Simulation summary

Crystal, Symmetry, Method, Electron effective mass [mₑ]
K3BiO3, "I-43m, no. 217", r²SCAN, 2.40
Ba2Br3Cl, "P-4m2, no. 115", r2SCAN+rVV10, 0.78
Cs3NdPm2S6, "C2/m, no. 12", r2SCAN+rVV10, 0.50
Ca3MoN4, Pnma, r²SCAN, 0.89
Ba2Cu2PaSe5, "C2/m, no. 12", r2SCAN+rVV10, 0.66
IBr, Cmcm, r2SCAN+rVV10, 1.30
LaMnF5, C2/c, r2SCAN+U, 40.00
NaCaPaS4, Imma, r2SCAN+rVV10, 6.90
Ba2ZnTeO6, "Fm-3m, no. 225", r²SCAN, 0.25
Cs4PtP2, R-3m, r2SCAN+rVV10, 1.60
BiCuPdTe3, "P212121, no. 19", r2SCAN+rVV10, 0.36
LiHf2VF11, "C2/m, no. 12", r2SCAN+U, 7.20